formula	space group	case	theory	remark	result	measured
AgCuHgGeTe₄	I-4, #82	substitutional gallium impurity at the mercury site (Ga(Hg)), substituted fraction x = 1/5	r²SCAN	doubtful	ΔE_sub -0.2 eV	-
ZrMoAl₆	P4/mmm, #123	substitutional yttrium impurity at the zirconium site (Y(Zr)), substituted fraction x = 1/4	HSE	-	density of states N(E) averaged over approximately E_F ± 0.4 eV 0.209 states/eV per atom	-
Ta₆SnAu	Pm-3, #200	-	r²SCAN	-	density of states N(E) averaged over approximately E_F ± 0.4 eV 1.141 states/eV per atom; mixing enthalpy with respect to Pm-3n Ta₃Sn and Pm-3n Ta₃Au 35.02 meV per atom	-
TiNb₂(101) slab	I4/mmm, #139	slab thickness = 12.4 Å	r²SCAN	-	vacuum work function 3.5 eV	-
HfSnO₄	Pmmm, #47	neutral tin vacancy (V(Sn)) (site 2 of 2), supercell size: 24 atoms	GGA-PBEsol	-	avg. 1NN radial relaxation around the defect (+ outward, − inward) 0.123 Å; largest displacement of a host atom 0.146 Å	-
Ca₂CoTeO₆	P2₁/c, #14	-	r²SCAN	doubtful: the cell isn't fully relaxed	net magnetization 0.3 Bohr magnetons per atom	-
FePt4Pd4	I4/mmm	-	GGA-PBEsol	-	density of states N(E) averaged over approximately E_F ± 0.2 eV 1.059 states/eV per atom; spin polarisation near the Fermi level -7.22 %; highest spin moment of any atom 3.284 Bohr magnetons	-
FeAl6	Cmcm	Sn substituting for Fe, 25% Sn	SCAN+rVV10	-	density of states N(E) averaged over approximately E_F ± 0.4 eV 0.417 states/eV per atom	-
MnRh3Zn4	P4/mmm	neutral Mn-on-Zn antisite (next to 8 Rh and 6 Zn), 32-atom cell	GGA-PBEsol	-	density of states N(E) averaged over approximately E_F ± 0.4 eV 0.575 states/eV per atom; spin polarisation near the Fermi level -7.19 %; net spin magnetization integrated over the cell 16.47 Bohr magnetons; highest spin moment of any atom 3.185 Bohr magnetons	-
Be₂SnSiP₄	I-4, #82	-	SCAN+rVV10	-	m_e* 0.32 m_e	-
Zr₂BN(100) slab	Cmcm, #63	slab thickness = 8.3 Å	r²SCAN+rVV10	-	density of states N(E) averaged over approximately E_F ± 0.2 eV 0.451 states/eV per atom	-
La₂Ir₄Sn₃Ge	P-4m2, #115	neutral hydrogen at an interstitial site (Hᵢ), vs. pure elements, 30 atoms/cell	r²SCAN	-	formation energy -0.1 eV	-
Ti₄Mo(100) slab	I4/m, #87	slab thickness = 7.2 Å	GGA-PBEsol	-	vacuum work function 3.8 eV	-
In4Al3P2As5	Cm	neutral Al vacancy (next to 1 As and 3 P), 56-atom cell, from the pure elements	PET-OMat-S (machine-learned potential)	-	formation energy 3.2 eV	-
LaRu	P63/mmc	neutral Xe interstitial, 32-atom cell	r²SCAN	-	largest displacement of a host atom 1.138 Å	-
YRh₂B₂C(100) slab	I4/mmm, #139	slab thickness = 7.5 Å	r²SCAN	-	density of states N(E) averaged over approximately E_F ± 0.2 eV 0.301 states/eV per atom	-
Co21B6Sn2	Fm-3m	Cu substituting for Co (12-fold site), 1 in 21	r²SCAN	-	density of states N(E) averaged over approximately E_F ± 0.4 eV 0.887 states/eV per atom; spin polarisation near the Fermi level -53.19 %; net spin magnetization integrated over the cell 22.85 Bohr magnetons; highest spin moment of any atom 1.592 Bohr magnetons	-
TaCo₄Cu	F-43m, #216	neutral cobalt vacancy (V(Co)), supercell size: 24 atoms	HISS	doubtful: the run may have ended in a false, metastable or unconverged electronic or spin state	density of states N(E) averaged over approximately E_F ± 0.4 eV 0.350 states/eV per atom; spin polarisation near the Fermi level -9.11 %; net spin magnetization integrated over the cell 25 Bohr magnetons; highest spin moment of any atom 2.021 Bohr magnetons	-
Hf₄NbC₅	C2/m, #12	neutral carbon vacancy (V(C)) (site 1 of 3), vs. pure elements, 30 atoms/cell	TM	doubtful: it includes the strain energy of another functional's geometry	formation energy 1.4 eV	-
La₄SOSe₄	Amm2, #38	-	GGA-PBEsol	-	O–neighbour distance averaged over the 4 closest atoms 2.495 Å	-
LiMnF₄	P2₁/c, #14	-	HSE	-	calculated band gap 4.0 eV	-
1T-cobalt diselenide	-	2D sheet, 2 monolayers	HSE	-	calculated band gap 0.0 eV	bulk CoSe2 (pyrite, Pa-3): band gap 0 eV (a metal, no gap)
Y₃Fe₄Ga₄(001) slab	I-43m, #217	slab thickness = 10.9 Å	GGA-PBEsol	doubtful	γ_surf 1.7 J m⁻²	-
scandium sesquitelluride(010) slab	P2₁/m, #11	slab thickness = 10.1 Å	DFT-LDA	-	IP 5.5 eV	-